Rb2Cs in P63/mmc, no. 194 by DFT (r2SCAN) -> electrical resistivity of a square nanowire 8 nm wide at 300 K (r2SCAN) 34.2 μΩ cm
PaO5I in Pna21, no. 33 by DFT-PBEsol -> formation energy per atom -1.97 eV atom⁻¹
Al3MgCa2 in R-3m, no. 166 by DFT (r2SCAN) -> formation energy per atom -0.28 eV atom⁻¹
NiScAs in F-43m, no. 216 by DFT-PBEsol -> formation energy per atom -1.04 eV atom⁻¹
LiNi3Al4 in P4/mmm by DFT (r2SCAN) -> electrical resistivity of a square nanowire 8 nm wide at 300 K (r2SCAN) 19.2 μΩ cm
Zn9Mo in P-3m1, no. 164 by a learned potential, quasi-harmonic to first order, on a structure that the potential relaxed and DFT didn't -> α_L (directional avg., 300 K, ML potential) 18.3 ×10⁻⁶ K⁻¹, thermodynamic Grüneisen parameter at 300 K computed with a machine-learned interatomic potential 1.98, (∂P/∂T)_V at 300 K from a machine-learned interatomic potential 5.36 MPa/K, linear thermal expansion coefficient along the a axis at 300 K from a machine-learning potential 18.0 ×10⁻⁶ K⁻¹, linear thermal expansivity parallel to b at T = 300 K (machine-learned force field) 18.0 ×10⁻⁶ K⁻¹, thermal expansion coefficient along the c axis at 300 K from a machine-learned potential 19.0 ×10⁻⁶ K⁻¹
TeCl3F3 in R3m by r²SCAN+D4 -> net spin moment 0.00 μ_B/atom
VZrGe in I4/mmm, no. 139 by DFT (r2SCAN) -> density 7.04 g/cm³
Zn3Cu2Ca in P6/mmm, no. 191 by phonons alone in PBEsol, at 300 K -> electron mean free path at 300 K 12.1 nm
In2LaBa in Imm2, no. 44 by DFT (r2SCAN) -> atomic volume 33.5 Å^3/atom
SnPb2Sr in P4/mmm, no. 123 by DFT (r2SCAN) -> width of the photon-energy range with indefinite permittivity 0.00 eV, C* 2, CIELAB L* 93, redness (a*) 0.00, color coordinate b* 1, lowest of the three principal plasma energies 4.17 eV
In3Mg in I4/mmm, no. 139 by DFT (r2SCAN) -> density 6.29 g/cm³, cohesive energy per atom 2.29 eV atom⁻¹, density of states at the Fermi level 0.359 per eV per atom
In13N3 in R3m, no. 160 by r²SCAN+rVV10 -> transport spin polarization (negative if minority spins dominate) 0.0 %, root-mean-square Fermi speed ⟨v_F²⟩^(1/2) 10.71 10⁵ m/s, lowest plasma frequency ω_p along any direction 2.06 eV, ρλ product 18.9 10⁻¹⁶ Ω m², ρ × λ (best axis) 13.5 10⁻¹⁶ Ω m², highest ρλ among the transport axes 95.6 10⁻¹⁶ Ω m²
antifluorite Rb2Te in Fm-3m by DFT (r2SCAN) -> atomic volume 52.1 Å^3/atom
BeLuF5 in Pnma, no. 62 by DFT (r2SCAN) -> density 3.77 g/cm³, cohesive energy per atom 5.75 eV atom⁻¹
ZrLi2Br6 in P-31m, no. 162 by DFT (r2SCAN) -> ε_∞ 3.73